orthorhombic BaZn2As2 was studied in r2SCAN+rVV10, where its K_0 equals 62 GPa.
Ti8SbSi15O47F (P1, no. 1) was studied in r2SCANh, where its calculated density equals 3.29 g/cm^3.